Task: estimate the DFT (r2SCAN) result for AgHfO5P (C2/c, No. 15) (300 K).
Answer: specific-heat-weighted anharmonic phonon linewidth in percent of frequency 4.9

Q: What does DFT (r2SCAN) give for Li3RhH4 (Cmcm) (at 300 K)?
A: The specific-heat-weighted anharmonic phonon linewidth in percent of frequency is 6.9.

Task: estimate the DFT (r2SCAN) result for RuLi4H6 (R-3c, No. 167) (300 K).
Answer: specific-heat-weighted anharmonic phonon linewidth in percent of frequency 4.4

Q: What does DFT (r2SCAN) give for LaO2 (P-1, No. 2) (300 K)?
A: The specific-heat-weighted anharmonic phonon linewidth in percent of frequency is 3.6.

Task: estimate the r2SCAN+U result for PbFe2(AsO4)2(OH)2 (C2/m) (at 300 K).
Answer: specific-heat-weighted anharmonic phonon linewidth in percent of frequency 3.0

Task: estimate the DFT (r2SCAN) result for Na2Y2O7B2 (P2_1/c, No. 14) (300 K).
Answer: specific-heat-weighted anharmonic phonon linewidth in percent of frequency 3.3

Q: What does DFT (r2SCAN) give for KPO2NH (R-3, No. 148) (300 K)?
A: The specific-heat-weighted anharmonic phonon linewidth in percent of frequency is 2.7.

Q: What does r2SCAN+U give for NiSeO3·2H2O (P2_1/c, No. 14) (300 K)?
A: The specific-heat-weighted anharmonic phonon linewidth in percent of frequency is 3.1.

Q: What does r2SCAN+rVV10 give for Cu(IO3)(OH) (Pnma) (at 300 K)?
A: The specific-heat-weighted anharmonic phonon linewidth in percent of frequency is 1.8.

Task: estimate the DFT (r2SCAN) result for Sr2Si2O5(OH)2·H2O (Fdd2, No. 43) (300 K).
Answer: specific-heat-weighted anharmonic phonon linewidth in percent of frequency 2.9

Task: estimate the r2SCAN+U result for CsMnGa2(PO4)3·2H2O (C2/c, No. 15) (300 K).
Answer: specific-heat-weighted anharmonic phonon linewidth in percent of frequency 2.8